Computed values

compound & symmetry & system & functional & E_surf [J/m2] \\
\hline
MgNb₂O₄ & Pbcm, #57 & (011) surface, outermost layer half a layer of Nb, subsurface 2 O, MgNb, 2 O and Nb & DFT-r2SCAN & 2.2 \\
Ag₂S₂O₇ & P1̄, #2 & (001) surface, outermost layer half a layer of O, subsurface half a layer of O and S & DFT-r2SCAN & 0.2 \\
Nb2PS10 & P21212 & (001) surface, ending in S over 2 S & r2SCAN+rVV10 & 0.1 \\
Ba₂Ti₃O₈ & C2/m, #12 & (311̄) surface, outermost layer O, subsurface O and Ti & DFT-r2SCAN & 0.4 \\
L12 VPd₃ & - & (110) surface, outermost layer half a layer of VPd, subsurface 2 Pd & DFT-r2SCAN & 1.9 \\
NaVSi2O6 & C2/c & (110) surface, ending in O over VO & r2SCAN+U & 1.0 \\
BaYPd₂As₂ & P3̄m1, #164 & (0001) surface, outermost layer half a layer of Ba, subsurface PdAs & DFT-r2SCAN & 1.0 \\
ScZr₅N₆ & C2/m, #12 & (101̄) surface, outermost layer ScZr₅N₆, subsurface ScZr₅N₆ & DFT-r2SCAN & 1.6 \\